{"formula": "ordered InSe0.5S0.5(110) slab", "sg": "Pmn2_1, orthorhombic", "case": "3.8 Å thin film", "xc": "PBEsol", "theoretical energy band gap [eV]": 1.3}
{"formula": "Zr2C", "case": "thin (001)-oriented layer, ~9 Å thick, outermost Zr replaced by V", "xc": "HISS", "theoretical energy band gap [eV]": 0.0}
{"formula": "Au2In", "sg": "Cmc21", "xc": "r²SCAN-L", "theoretical energy band gap [eV]": 0.0}
{"formula": "YAsO", "sg": "Imm2, orthorhombic", "xc": "HSE06", "theoretical energy band gap [eV]": 0.0}